Calculated properties

Al8MoNiTi2 (P3m1) | N12-SX | theoretical electronic band gap 0.0 eV